Computed values

1. Rb2MgSnSe4 in I-42m: r2SCAN+rVV10 centre of gravity of the occupied Se 4p states with respect to the top of the valence band -1.31 eV
2. CsAgS in Cmcm: r2SCAN + spin-orbit coupling valence-band spin-splitting energy 0.00 meV, valence-band spin-splitting constant 0.00 eV Å, spin splitting ΔCB 0.00 meV, conduction-band spin-splitting coefficient α 0.00 eV Å
3. Pd3Si in C2/m: r2SCAN meta-GGA average interband contribution to Im(ε) in the 800–2500 nm range 48
4. Ta5Ga13 in Cmmm: r2SCAN meta-GGA bare intraband plasma frequency ħω_p 3.07 eV, lowest of the three principal unscreened plasma energies 2.20 eV, lowest bulk plasmon energy 16.32 eV, opaque-surface solar absorptance α_sol 50 %, luminous transmittance of a 10 nm thick film 19 %, width of the hyperbolic frequency range 0.00 eV
5. Fe2Rh3Pt3 in Pmmm: r2SCAN meta-GGA theoretical fundamental gap including spin–orbit effects 0.00 eV
6. BaNi3Zn2 in P6/mmm: r2SCAN meta-GGA dNN(Ni–Zn) 2.47 angstrom, dNN(Ba–Zn) 3.13 angstrom
7. ZrMoMn in Imma: r2SCAN meta-GGA ρλ figure of merit along the worst transport axis 28.2 ×10⁻¹⁶ Ω m²
8. LaWO4F in C2/m: r2SCAN shifted to the HSE06 gap E_onset (direct absorption, α = 1/μm) 6.23 eV, theoretical excess of the optical onset over the energy gap 0.25 eV, E_onset (direct absorption, α = 10/μm) 6.48 eV, direct absorption coefficient at 589 nm 0.00 per μm, ideal PCE at 0.5 μm absorber thickness (direct transitions only) 0.0 %